Calculated properties

| Crystal | Symmetry | Method | Remark | B0 [GPa] | experiment |
|---|---|---|---|---|---|
| orthorhombic Ca5 Sr1 Zn6 | No. 65 | PET-OMat-S (machine-learned potential) | - | 29 | - |
| TiCu5 | F-43m | DFT-PBEsol | - | 162 | - |
| triclinic Ca3 Sr7 | No. 2 | PET-MAD-S 1.6 (machine-learned potential) | - | 12 | - |
| monoclinic Co1 Fe1 Ni3 Pt3 | No. 12 | DFT (r2SCAN) | - | 223 | - |
| tetragonal Fe1 Ni3 Pt4 | No. 139 | PET-OMat-S (machine-learned potential) | - | 121 | - |
| rhombohedral La2 O6 Sc1 Y1 | No. 146 | DFT-PBEsol | - | 130 | - |
| CoCu5Al4 | C2/m | DFT-PBEsol | - | 134 | - |
| monoclinic B4 La2 Mn1 Rh4 | No. 12 | MACE-MPA-0 (machine-learned potential) | - | 162 | - |
| BaPt2In | P63/mmc | MACE-MPA-0 (machine-learned potential) | - | 61 | - |
| monoclinic Cu2 La3 Ni7 | No. 12 | DFT-PBEsol | doubtful: it relaxed to a cell whose proportions differ from the given one's by over 8% | 127 | - |
| tetragonal Nb2 Ru1 | No. 139 | MACE-MPA-0 (machine-learned potential) | - | 227 | - |
| hexagonal B1 C3 Fe6 Ho2 | No. 187 | PET-OMat-S (machine-learned potential) | - | 240 | - |
| tetragonal Mg1 Rh5 Zn4 | No. 123 | PET-OMAD-S (machine-learned potential) | - | 170 | - |
| hexagonal Al3 Ca2 Pd1 | No. 194 | PET-OMAD-S (machine-learned potential) | - | 67 | - |
| Rh4NiSi2 | R-3m | DFT-PBEsol | - | 240 | - |
| tetragonal La1 Pt4 | No. 139 | DFT-PBEsol | - | 170 | - |
| orthorhombic Al2 Ni1 Y1 | No. 65 | MACE-MPA-0 (machine-learned potential) | - | 85 | - |
| orthorhombic S1 Se1 Zr1 | No. 74 | GFN1-xTB (tight binding) | - | 26 | - |
| Sc6PtSe5 | C2/m | DFT-PBEsol | - | 83 | - |
| PdInPb | Ima2 | hybrid DFT (HSE06) | - | 78 | - |
| tetragonal Co1 Ir2 Pt1 | No. 99 | DFT-PBEsol | - | 308 | - |
| monoclinic Au1 Cr1 Pd3 | No. 15 | DFT-PBEsol | not the ground state | 178 | - |
| monoclinic Li2 S2 Si1 Te2 Zn1 | No. 5 | DFT-PBEsol | - | 40 | - |
| Sr2GdNbO6 | P21/c | DFT-PBEsol | - | 142 | - |
| hexagonal Au2 Bi1 Sn1 | No. 187 | PET-OMAD-S (machine-learned potential) | - | 84 | - |
| monoclinic Fe2 Ni3 Pt2 | No. 12 | EAM (force field) | - | 192 | - |
| orthorhombic Mg1 N3 Zr2 | No. 62 | PET-MAD-S 1.6 (machine-learned potential) | - | 217 | - |
| tetragonal Co3 Cu1 Pt4 | No. 123 | EAM (force field) | - | 225 | - |
| monoclinic CuGeO3 (copper metagermanate) | No. 12 | rVV10 | not the ground state | 66 | CuGeO3 (Pmma): bulk modulus = 40 GPa |
| trigonal Cl6 K1 Mg1 Sb1 | No. 149 | hybrid DFT (HSE06) | - | 16 | - |
| Pb4SnSe5 | C2/m | PET-MAD-S 1.6 (machine-learned potential) | - | 48 | - |
| Cs2RbAg3As2 | R-3m | DFT (r2SCAN) | - | 21 | - |